Calculated properties

crystal & space group & functional & Au 5d orbital occupancy per atom & mean energy of the filled gold 5d states measured from the Fermi level [eV] \\
\hline
La6AgAu & I4/mmm, #139 & r²SCAN & 9.5 & -4.69 \\